Simulation summary

hexagonal close-packed Os by PBEsol → Θ_D (elastic) 480.7 K [measured: Debye temperature = 500 K (low-temperature value)]
Ba2NF (space group R-3m) by r2SCAN → V/N 22.9 Å³ per atom
Nb3W3Al2 (space group R32) by PBEsol → V/N 16.0 Å³ per atom
SiC (space group P-6m2) by rev-vdW-DF2 → elastic constant C33 31.95 GPa, elastic constant C44 12.90 GPa, ν (Hill average) 0.232 [measured: SiC (phase not stated): Poisson's ratio = 0.19 (ceramic, sintered)]
half-Heusler AlLiSi, under biaxial strain of +1% in the (110) plane by LDA → lowest optical phonon frequency at Γ (imaginary shown as negative) 354.7 1/cm
Ag2BC2 (space group I4/mmm) by PBEsol → lowest optical phonon frequency at Γ (imaginary shown as negative) 32.18 1/cm
Ti2CSn MAX phase (space group P63/mmc) by r2SCAN → V/N 14.9 Å³ per atom
ordered Sc0.5In0.5N (space group R-3m) by PBEsol → heat of formation -0.97 eV per atom